Computed values

r2SCAN meta-GGA gives a neutral Al antisite on the As site (AlAs) (site 4 of 4) in ordered Ga₀.₁₂₅Al₀.₈₇₅As₀.₅Sb₀.₅ (space group R3m) (48-atom cell) (remark: doubtful: the moment doesn't fit the electron count, so bands are partly filled on this k-mesh) a net spin moment of the cell of 1.75 μB and a largest spin moment on one atom of 0.133 μB.